Computed values

r²SCAN ΔSCF on r²SCAN+rVV10 geometries run on pristine InAs (110) facet, surface In atom (bonded to 3 As, and to Cl of the adsorbate; 0.3 Å below the adsorbate-free surface's top heavy atom) beside the adsorbed product of the step MoO2Cl2 → MoO2Cl* + Cl*, coverage 0.64 per nm² (remark: its lab check passed, but had no case like this; its calibration, in a metal, may not carry over; the product may have lower forms) finished: E_B(In 3d5/2) (adsorbate-free surface E_vac = 0, calibrated to one experimental line) = 449.20 eV
HSE06 on r²SCAN geometries run on indium phosphide (InP) (F-43m, #216), sulfur on the phosphorus sublattice at the P-core 30° Shockley partial dislocation, Burgers vector 1/6⟨112⟩, line along ⟨110⟩, glide plane (111), core structure: glide set, with its core atoms paired along the line, one defect per 16.7 Å of line (remark: the same calculation in r2SCAN missed its lab check in Si; includes the potential of a charged line, which depends on the cell) finished: dislocation binding energy of the defect with charge +1, positive if attractive = 0.03 eV
rev-vdW-DF2 run on reaction MoH2(EtCp)2* → MoH2(cyclo[C(CHCH3)CHCHCHCH])(EtCp)* + H* on Mo(110) precovered with 9.1 H per nm², 1.75 nm² cell finished: r(C···H) of the scissile bond in the transition structure = 1.59 angstrom, magnitude of the imaginary frequency at the transition state in the rigid-slab approximation = 998 cm⁻¹, q_ads(TS), net Bader charge = -1.55 e, E_ZPE(TS) − E_ZPE(IS) = -0.16 eV
ωB97M-V/SMD//B3LYP-D4 run on the aqueous cleavage of the Si-Si bond of SiH(SiH3)2-SiH3 (a cluster model of silicon) by F⁻, 1 further explicit water, etchant at 1 mol/L, associative path (remark: this method missed its lab check; with so few waters the barrier may be far off) finished: Gibbs energy of activation at 25 °C taken as the largest increase from the reactants or any preceding minimum = 71.3 kJ mol⁻¹, log10 of the Eyring rate constant per bond (s⁻¹) at 25 °C and 1 M etchant = 0.3, dilute-limit log k at 25 °C (k = second-order Eyring rate constant per bond in M⁻¹ s⁻¹) = 0.3
r²SCAN with half a core hole run on amorphous In-Ga-Zn oxide (In:Ga:Zn = 1:4:1), O atom (neighbours Ga at 1.84 Å (which has 4 O), Ga at 1.86 Å (4 O), Ga at 2.05 Å (5 O), In at 2.50 Å (7 O)), defect-free, quenched sample 5, 1 eV broadening, energy scale calibrated to ZnO's measured peak (remark: such values missed their lab check; a learned potential made the glass) finished: rising-edge energy at 0.25 Mb in the O K-edge absorption spectrum = 533.57 eV, E_centroid (O K-edge XAS, 528–548 eV) = 539.23 eV, E_peak (O K-edge XAS, peak 1 of 2) = 535.5 eV, energy of the 2nd of 2 maxima in the oxygen K-edge X-ray absorption spectrum = 540.1 eV
r²SCAN on HSE06 geometries run on HfZrO4 (Pc), La on Hf's site next to Sc on Hf's site, polar orthorhombic phase, Hf and Zr in alternate (001) planes, charge -1, spin 1/2, about C1 symmetry, nucleus: Zr with 7 O at 2.02 to 2.29 Å, 2.09 Å from the atom with the most spin (remark: this charge is never the stable one; the isotropic part lacks core polarization; in a test radical the isotropic part was over 25% off the all-electron value) finished: ⁹¹Zr dipolar hyperfine term T (A∥ = a_iso + 2T) = 0.62 MHz
HSE06 on r²SCAN geometries run on In2O3 in the amorphous phase, O atom (bonded to 3 In at 2.05 to 2.15 Å), defect-free, quenched sample 6 (remark: such values missed their lab check; a learned potential made the glass) finished: oxygen-17 quadrupolar coupling C_Q = 5.38 MHz
RPBE ΔSCF on r²SCAN+rVV10 geometries run on bare NiSi(010), in the setting Pnma, whose b is the shortest axis, C atom (bonded to H and 2 C, and to Si of the surface) of intact adsorbed RuCp2, coverage 0.89 per nm² (remark: not checked against measurements; the thin slab distorts; the surface is metastable, as it has a lower form; partly dissociated, with a bond stretched by over 18%) finished: C 1s CLS (reference: C bonded to H, 2 C and Ru in RuCp2 gas, adsorbate-free surface WF added) = -1.15 eV
binary-encounter-Bethe (BEB) theory on Hartree-Fock orbitals with an ωB97M-V threshold run on gaseous TaClBr, name: bromochlorotantalum (remark: not checked against measurements; a ground state's spin is unsure) finished: Maxwellian electron-impact ionization rate coefficient at T_e = 2 eV = 6.5e-16 m³/s, Maxwellian electron-impact ionization rate coefficient at T_e = 3 eV = 4.2e-15 m³/s, Maxwellian electron-impact ionization rate coefficient at T_e = 5 eV = 2.3e-14 m³/s
DFT (r2SCAN) run on InGaZnO4 quenched into the amorphous state at 3 K ps⁻¹, O vacancy holding two H (charge +2) (remark: not checked against measurements; a learned potential made the glass; with the core hole its sign may differ; some sites include a lasting rearrangement of the glass) finished: site-to-site 1σ variation in the initial-state O 1s CLS for 8 sites, each an average over O within 4 Å of the defect other than hydroxyl O, relative to the same atoms without the defect = 0.07 eV
r²SCAN+rVV10 run on clean Si(111)-2×2 with adatoms, gain peak (mostly the Si-H stretch of SiH bonded to three Si) in the infrared difference spectrum (after less before, reacting groups only, field normal to the surface, 20 cm-1 line width) of the step SiH2Cl2(g) → SiHCl2* + H* (at an adatom and the nearest rest atom (bare Si and bare Si)), 1.5 nm² cell (remark: not checked against measurements; the product may have lower forms) finished: gain in integrated IR intensity per cell, taken as that of one line of matching height = 5.2 km/mol
HSE06 on r²SCAN geometries run on amorphous In-Ga oxide (In:Ga = 1:2), O atom (bonded to 2 In and 1 Ga at 1.82 to 2.17 Å), defect-free, quenched sample 6 (remark: such values missed their lab check; a learned potential made the glass; the sign means little, as η is near 1) finished: oxygen-17 quadrupolar coupling C_Q = 5.12 MHz
TASK run on O_i near the a-Al2O3/a-In3GaZn2O8 interface, 2.9 Å into the amorphous Al2O3 from interface 2, bonded to 2 Al + 1 In at charge +2, bonded to 2 Al + 1 Zn at charge -2 (remark: one site in one model; shallow levels aren't counted; includes a wider rearrangement of the stack; the defect moves or rebonds away from this site; its depth differs with its charge) finished: preferred charge state for a Fermi level at the valence band top of amorphous In3GaZn2O8 = 0.00 e, stable charge state at the CBM of amorphous In3GaZn2O8 = -2 e
rev-vdW-DF2 run on the reaction C2H4* → 2 CH2* on Al/Ru-terminated RuAl(110) finished: transition-state C–C bond length for the bond being broken = 2.20 angstrom, magnitude of the imaginary frequency at the transition state in the rigid-slab approximation = 314 cm⁻¹, q_ads(TS), net Bader charge = -1.21 e, E_ZPE(TS) − E_ZPE(IS) = -0.20 eV
DFT-PBEsol run on anion-site As-doped (4.17%) layered hexagonal Al0.75Sc0.25N, constrained flat, stress-free, one quasi-random Al36Sc12N46As2 cell (remark: the same calculation in HSE06 missed its lab check) finished: computed band-gap energy (counting any defect levels) = 1.34 eV
r²SCAN ΔSCF on r²SCAN+rVV10 geometries run on hydroxylated monoclinic HfO2(-111), with 2.3 terminal OH, 2.3 bridging OH and 2.3 H2O per nm², C atom (in C2H7N, which has no bond to the surface; bonded to 3 H and N; one of 2 alike) of reacted Hf(NMe2)4 (split into C6H19HfN3 (with H from the slab, on Hf and O) and C2H7N (with H from the slab, with no bond to the surface)), coverage 0.76 per nm² (remark: its lab check passed, but had no case like this; other products may be lower) finished: E_B(C 1s) (adsorbate-free surface E_vac = 0, calibrated to one experimental line) = 291.22 eV
r²SCAN on r²SCAN+rVV10 geometries run on Si0.5Ge0.5(100)-p(2×2) (clean, asymmetric-dimer model), surface Ge atom (bonded to Si and 2 Ge, and to Mo of the adsorbate; 0.5 Å below the adsorbate-free surface's top heavy atom) beside reacted Mo(CO)6 (split into C5MoO5 (on Ge and Si) and CO (on Si)), coverage 0.82 per nm² (remark: one random arrangement of the alloy; other products may be lower) finished: Bader effective charge of germanium in the ground state = -0.15 e, Ge Bader charge (core-hole state, incl. hole charge) = -0.56 e
DD-RSH-CAM run on Ta3N5 (Cmcm), vanadium (V, which isn't a vacancy) on Ta's site, on the 8f site with 6 N neighbours at a mean 2.09 Å finished: nearest-neighbour distance d_NN of V (neighbour: N), charge -1 = 1.86 angstrom, V displacement from the ideal lattice site, charge state -1 = 0.13 angstrom, nearest-neighbour distance d_NN of V (neighbour: N), charge -2 = 2.03 angstrom, V displacement from the ideal lattice site, charge state -2 = 0.06 angstrom
transition-state theory with Eckart tunneling on PBE0-D3(BJ)//ωB97X-D3(BJ) run on SiHCl(NH2)2 + NH3 → SiH(NH2)3 + HCl (gas-phase protonolysis) (remark: the same calculation in ωB97M-V missed its lab check on rates) finished: log10 of the high-pressure-limit rate constant (cm³ molecule⁻¹ s⁻¹) at 100 °C = -17.4, log10 of the high-pressure-limit rate constant (cm³ molecule⁻¹ s⁻¹) at 200 °C = -16.7, log10 of the high-pressure-limit rate constant (cm³ molecule⁻¹ s⁻¹) at 300 °C = -16.3, log10 of the high-pressure-limit rate constant (cm³ molecule⁻¹ s⁻¹) at 400 °C = -16.0
r²SCAN ΔSCF run on amorphous InGaZnO_x (In/Ga/Zn molar ratio 2/3/1), O atom (of a hydroxyl; neighbours In at 2.23 Å (which has 6 O), In at 2.26 Å (5 O), In at 2.40 Å (6 O); H at 0.984 Å; 0.98 Å from the defect) at interstitial H (charge +1; as a hydroxyl; nearest metals Ga at 2.5 Å, In at 2.6 Å, In at 2.6 Å, In at 2.8 Å and Zn at 3.2 Å) (remark: a learned potential made the glass; includes a lasting rearrangement of the glass; without the cell's charged background, about 0.2 eV higher per unit of positive charge) finished: O 1s core-level binding energy shift relative to the O average in the defect-free film = 1.32 eV
PBEsol on HSE06 geometries run on hexagonal gallium nitride, B_Ga–Mn_Ga pair, charge +2, spin 1, about Cs symmetry, nucleus: Ga with 4 N at 1.93 to 2.02 Å, 3.2 Å from the atom with the most spin, mean of 2 alike (remark: the isotropic part lacks core polarization) finished: A_iso(⁶⁹Ga) = 21.1 MHz, anisotropic part (A∥ − a_iso)/2 of the ⁶⁹Ga hyperfine interaction = 1.91 MHz
rev-vdW-DF2 run on CH3CCH(ads) → CH3CC(ads) + H(ads) on Al/Cu-terminated θ-CuAl2(101) (remark: this method missed its lab check) finished: energy barrier for the surface reaction from the adsorbed initial state = 1.71 eV, E_TS relative to the gas-phase reactant = -0.21 eV
HSE06 on r²SCAN geometries run on amorphous InGaZnO_x (In/Ga/Zn molar ratio 2/1/3), O atom (bonded to 2 In and 2 Zn; 2.98 Å from the defect) at an O vacancy (charge 0; the missing O was bonded to 2 In and 1 Zn; nearest metals In at 2.0 Å, Zn at 2.3 Å, In at 2.6 Å, Zn at 2.6 Å and In at 3.0 Å) (remark: such values missed their lab check; a learned potential made the glass; it may ionize in a larger cell) finished: oxygen-17 quadrupolar coupling C_Q = 3.56 MHz
DFT-PBEsol run on wurtzite beryllium oxide (P63mc, #186), Ru_i migration, path: the lowest for long-range travel within one plane, charge +1 (remark: a rival form or path lies close; the supercell may bias an open shell's anisotropy; not checked against measurements) finished: minimum eigenvalue of ΔP_ij = P_ij(saddle) − ⟨P_ij(ground state)⟩, averaged over orientations, P being the elastic dipole tensor (positive for expansion) = -12.5 eV, middle eigenvalue of ΔP = P_saddle − ⟨P_ground state⟩, with ⟨ ⟩ the average over orientations (positive for lattice expansion) = 0.1 eV, ΔP_max, largest principal elastic dipole of the transition state after subtracting the orientation-averaged ground-state dipole (positive for dilatation of the crystal) = 8.4 eV